When the Li_Zn–Cu_Zn center in zinc oxide (ZnO) (charge -1, spin 1/2, about Cs symmetry, nucleus: Cu with 4 O at 1.86 to 2.02 Å, part of the defect and with the most spin) is calculated with r2SCAN on HSE06 geometries (remark: not checked against measurements), the nuclear quadrupole coupling constant e²qQ/h of ⁶³Cu is -122 MHz.
We ran PBEsol on HSE06 geometries on the Cuᵢ–Sc_Hf center in monoclinic hafnium oxide (charge +1, spin 1/2, about C1 symmetry, nucleus: Cu with 4 O at 1.90 to 1.93 Å, 1 Sc at 2.51 Å and 1 Hf at 2.59 Å, part of the defect and with the most spin) (remark: not checked against measurements) and found that its nuclear quadrupole coupling constant e²qQ/h of ⁶³Cu is 9.10 MHz.
When a Cu_La center in A-lanthanum oxide (charge -1, spin 1/2, about Cs symmetry, nucleus: Cu with 4 O at 1.93 to 2.12 Å and 2 La at 3.20 Å, part of the defect and with the most spin) is calculated with r2SCAN on HSE06 geometries (remark: not checked against measurements), the nuclear quadrupole coupling constant e²qQ/h of ⁶³Cu is 23.1 MHz.